Computed values

At the SevenNet-0 (machine-learned potential) level, B substituting for C (site 1 of 2) in GeSiC (Cm) (1 in 12) (remark: doubtful: it relaxed to a cell whose proportions differ from the given one's by over 8%) shows a substitution energy E$_{sub}$ of -1.0 eV.

At the r²SCAN level, a neutral In monovacancy (V$_{\mathrm{In}}$) (next to 6 In, 7 La and 1 Y) in In$_6$YLa$_5$ (No. 12) (24 atoms/cell) shows a density of states within about 0.4 eV of the Fermi energy of 0.725 states/eV per atom.

According to AM05, In3AlGaP5 (Pm, monoclinic) (remark: doubtful: it includes the strain energy of another functional's geometry) has an E$_{form}$ of -0.3 eV atom⁻¹.

According to r2SCAN+D3(BJ)-ATM, the (101) face of SnGaMg$_4$ (No. 123) (15.2 Å thick layer) has a surface energy per unit area of 0.7 J m-2.